Calculated properties

DFT-HSE06 run on MnIn [P4/mmm] finished: density of states within about 0.4 eV of the Fermi level = 0.339 states/eV per atom, spin polarisation near the Fermi level = -8.43 %, largest spin moment on one atom = 4.510 μB
PBEsol+D3 run on CsRbH2Cl4 [No. 97] finished: electron effective mass = 0.42 electron masses
HSE03 run on BaTeSe2 [No. 99], -1% biaxial strain parallel to (001) finished: calculated band gap = 0.00 eV
DFT-PBEsol run on Zr3InB [Pm-3m] finished: lowest optical phonon at the zone centre (negative if imaginary) = 122.0 cm⁻¹, electrons' mean free path at 300 K = 2.366 nm
DFT-r2SCAN run on VB2 (vanadium diboride) [No. 166], +1.6% strain along the [0001] axis, no transverse cell relaxation finished: density of states within about 0.2 eV of the Fermi level = 0.193 states/eV per atom, energy relative to the unstrained cell = 3.995 meV/atom, uniaxial stress, positive in tension = 9.213 GPa
r2SCAN+SOC run on CdAlGaSe3Te [No. 1], +3% biaxial strain parallel to (100) finished: volume = 28.9 Å³ per atom
M06-SX run on MgYPdRh [No. 216], in the MgYPdAu lattice finished: mean Fermi velocity = 6.966 10⁵ m/s
r2SCAN+D3(BJ)-ATM run on α-AuO2F6, at 4 gigapascals finished: largest spin moment on one atom = 0.332 μB